Crystal  Space group  System  Theory  Result
cubic Al2Pu  Fd-3m, no. 227  neutral V(Pu), 24 atoms per supercell  HSE06  calculated energy gap between occupied and unoccupied states 0.000 eV; total spin magnetic moment of the cell 6 μB; maximum spin magnetic moment on a single atom 5.455 μB
enargite Cu3AsS4  -  Cd(As), sublattice concentration 1/4  r2SCAN+rVV10  calculated energy gap between occupied and unoccupied states 0.000 eV
orthorhombic BiInTe  Pnma, no. 62  Sb(Te), sublattice concentration 1/8  PBEsol+D3  calculated energy gap between occupied and unoccupied states 0.000 eV
monoclinic In8As5Sb3  Pm, no. 6  Cd(In) (site 8 of 8), sublattice concentration 1/16  HSE06  calculated energy gap between occupied and unoccupied states 0.000 eV